Simulation summary

PBE predicts that orthorhombic Al2GaP3 (#36) (Cmc21 order with 33% unlike pairs) has an energy relative to the Cm order of -0.505 meV/atom.
PET-OMat-S (machine-learned potential) gives monoclinic Zr8C3N5 (#12) (C2/m order with 29% unlike pairs) an energy relative to the Cm order of 7.175 meV/atom.
GFN1-xTB (tight binding) predicts that triclinic ordered Sn0.125Ge0.125Si0.75 (#1) (P1 order with 67% unlike pairs) has an energy relative to the Cm order of -0.737 meV/atom.
PBE gives SnGeBi2Te5 (P1) (P1 order with 56% unlike pairs) an energy relative to the Cm order of 0.958 meV/atom.
WC predicts that triclinic ordered Ta0.25Nb0.75P (#1) (P1 order with 50% unlike pairs) (remark: doubtful: it includes the strain energy of another functional's geometry) has an energy relative to the Cm order of 0.061 meV/atom.
r2SCAN+rVV10 predicts that triclinic GST-225 (#2) (P-1 order with 61% unlike pairs) (remark: doubtful: it includes the strain energy of another functional's geometry) has an energy relative to the Cm order of 2.835 meV/atom.
r2SCAN+rVV10 predicts that HfNbN2 (C2/m) (R-3m order) (remark: doubtful: it includes the strain energy of another functional's geometry) has an energy relative to the Cm order of -7.272 meV/atom.
PBEsol predicts that Ge2BiSbTe5 (P1) (P1 order with 56% unlike pairs) has an energy relative to the Cm order of -2.458 meV/atom.
SevenNet-l3i5 (machine-learned potential) predicts that tetragonal ordered Sn0.625Ge0.375O (#99) (P4mm order with 17% unlike pairs) (remark: doubtful: it includes the strain energy of another functional's geometry) has an energy relative to the Cm order of 2.573 meV/atom.
HSE06 predicts that triclinic GeSiN2O (#1) (P1 order with 52% unlike pairs) (remark: doubtful: it includes the strain energy of another functional's geometry) has an energy relative to the Cm order of -1.094 meV/atom.
PBEsol gives rhombohedral ordered Sn0.25Ge0.75Se (#160) an energy relative to the Cm order of 11.81 meV/atom.
r2SCAN predicts that triclinic VTaCdO6 (#2) (P-1 order with 67% unlike pairs) (remark: doubtful: it includes the strain energy of another functional's geometry) has an energy relative to the Cm order of -8.236 meV/atom.
LDA gives GaAlAs2 (Pm) (remark: doubtful: it includes the strain energy of another functional's geometry) an energy relative to the Cm order of 0.420 meV/atom.
LAK predicts that InGa2AlSb4 (P1) (P1 order with 80% unlike pairs) (remark: doubtful: it includes the strain energy of another functional's geometry) has an energy relative to the Cm order of -1.695 meV/atom.
WC gives tetragonal ordered Sc0.5In0.5N (#141) (remark: doubtful: it includes the strain energy of another functional's geometry) an energy relative to the Cm order of 1.886 meV/atom.